DFT results

Compound  Space group  Case  Functional  Length of the most stretched Ga–As bond at 0% compressive strain [Å]  Length of the most stretched Ga–As bond at 0.8% compressive strain [Å]  Length of the most stretched Ga–As bond at 2% compressive strain [Å]  Length of the most stretched Ga–As bond at 4% compressive strain [Å]  Length of the most stretched Ga–As bond at 6% compressive strain [Å]  Length of the most stretched Ga–As bond at 8% compressive strain [Å]
GaAs  F-43m  in compression along [100], other stresses relaxed  r2SCAN  2.455  2.453  2.449  2.444  2.441  2.438